Calculated properties

At the r2SCAN + T-matrix and Boltzmann transport level, Au on Si's site in zinc-blende GeSi (F-43m) (ordered model, charge +1, no free-carrier scattering, 1e20 defects/cm³) (remark: this method missed its lab check on dopants that give free carriers; rough, as its electronic state depends on the k-points; the real, disordered material conducts heat much less well; sensitive to a small gap between the defect's levels) shows a ⟨τph-def⁻¹⟩ at 0.5 THz of 2.2 ns⁻¹, a ⟨τph-def⁻¹⟩ at 1 THz of 620 ns⁻¹, a ⟨τph-def⁻¹⟩ at 1.5 THz of 130 ns⁻¹, a ⟨τph-def⁻¹⟩ at 2 THz of 280 ns⁻¹, a ⟨τph-def⁻¹⟩ at 3 THz of 100 ns⁻¹ and a ⟨τph-def⁻¹⟩ at 4 THz of 110 ns⁻¹.
According to r2SCAN + T-matrix and Boltzmann transport, a Ni interstitial defect (Niᵢ) in cubic BP (q = +1, 1 unpaired spin, defect density 1e20 cm⁻³, without phonon-carrier scattering) (remark: this method missed its lab check on dopants that give free carriers; leaves out scattering by the defect's spin or reorientation; sensitive to a small gap between the defect's levels) has a ⟨τph-def⁻¹⟩ at 1.5 THz of 0.37 ns⁻¹, a ⟨τph-def⁻¹⟩ at 2 THz of 1.7 ns⁻¹, a ⟨τph-def⁻¹⟩ at 3 THz of 280 ns⁻¹, a ⟨τph-def⁻¹⟩ at 4 THz of 220 ns⁻¹, a ⟨τph-def⁻¹⟩ at 6 THz of 85 ns⁻¹ and a ⟨τph-def⁻¹⟩ at 8 THz of 65 ns⁻¹.
At the HSE06 (partly with r2SCAN force constants) + T-matrix and Boltzmann transport level, Se incorporated on the O sublattice (Se(O)) in rutile SnO₂ (neutral charge state, relaxed off-site Se, defect density 1e20 cm^-3) (remark: the same calculation in r2SCAN missed its lab check) shows a ⟨τph-def⁻¹⟩ at 1.5 THz of 1.8 ns⁻¹, a ⟨τph-def⁻¹⟩ at 2 THz of 9.4 ns⁻¹, a ⟨τph-def⁻¹⟩ at 3 THz of 92 ns⁻¹, a ⟨τph-def⁻¹⟩ at 4 THz of 70 ns⁻¹, a ⟨τph-def⁻¹⟩ at 6 THz of 71 ns⁻¹ and a ⟨τph-def⁻¹⟩ at 8 THz of 110 ns⁻¹.
At the HSE06 (partly with r2SCAN force constants) + T-matrix and Boltzmann transport level, P incorporated on the Be sublattice (P(Be)) in bromellite (BeO) (1E20 defects/cc, defect charge +1, free-carrier scattering off) (remark: the same calculation in r2SCAN missed its lab check on dopants that give free carriers; the defect's scattering is probably a little low; from a small supercell, whose images affect the defect strongly) shows a ⟨τph-def⁻¹⟩ at 3 THz of 430 ns⁻¹, a ⟨τph-def⁻¹⟩ at 4 THz of 260 ns⁻¹, a ⟨τph-def⁻¹⟩ at 6 THz of 90 ns⁻¹, a ⟨τph-def⁻¹⟩ at 8 THz of 120 ns⁻¹, a ⟨τph-def⁻¹⟩ at 12 THz of 160 ns⁻¹ and a ⟨τph-def⁻¹⟩ at 16 THz of 190 ns⁻¹.